First-principles data

Dy₄HgS₂ [Cmcm, No. 63] by DFT-r2SCAN -> G 38 GPa, Young's modulus 98 GPa
Y3IrGe3 [C2/m] by DFT-r2SCAN -> G 57 GPa, Young's modulus 144 GPa
LaSnBi [Cmcm, No. 63] by rev-vdW-DF2 -> magnetization M 0.00 μB per atom
Cs₄InI₅ [I4, No. 79] by DFT-HSE06 -> calculated VBM–CBM gap 3.67 eV